{"formula": "the gas-phase reaction RuCp(allyl)(CO) + H2 → RuCpH(CO) + propene", "xc": "transition-state theory on PBE0-D3(BJ)", "remark": "not checked against measurements; oxidative addition wasn't searched", "log10 of the rate per molecule in s⁻¹ under 100 Pa of the co-reactant (200 °C)": -14.4, "log10 of the rate per molecule in s⁻¹ under 100 Pa of the co-reactant (300 °C)": -11.1, "log10 of the rate per molecule in s⁻¹ under 100 Pa of the co-reactant (400 °C)": -8.8}